{"formula": "TlInGa2N4", "sg": "I-42m", "xc": "r²SCAN", "computed E_gap [eV]": 0.06}